DFT results

At the HSE06 level, pyrite-type magnesium ditelluride (space group Pa-3) shows a calculated smallest valence-to-conduction band separation at the same k-point of 1.89 eV and a calculated band gap with SOC of 1.78 eV.
According to r2SCAN+U, triclinic Mn2 O8 P2 Sr1 (space group P-1) has a largest local moment of 4.22 Bohr magnetons, a saturation magnetization of 0.00 T and an energy change from FM to the most stable non-FM ordering of -10 meV per magnetic atom.